Pb2OsI6 [P21/c]
functional: r2SCAN+rVV10
E_form: -0.3 eV/atom

MnF4 [Pna21]
functional: r2SCAN+U
E_form: -2.4 eV/atom
measured: MnF4 (phase not stated): formation enthalpy = -1108 kJ/mol (298 K)

C8H6O4S2 [#2]
functional: r2SCAN+D4
E_form: -0.4 eV/atom

LaRhPtGeSi [P4/nmm]
functional: r2SCAN meta-GGA
E_form: -1.0 eV/atom